Calculated properties

## Rb2ZnI4 (rubidium tetraiodozincate) in P2_1/m, (001)-oriented surface, Rb termination above I, from the bulk band edges
r2SCAN+rVV10 results
ionization energy: 3.57 eV